DFT results

(11$\bar{2}$0)-oriented InCdPSe surface (R3m), 8.4 Å thick by vdW-DF → EA 4.10 eV
(100)-oriented In$_{3}$PAs$_{2}$ surface (Imm2), 6.4 Å thick by WC → EA 4.44 eV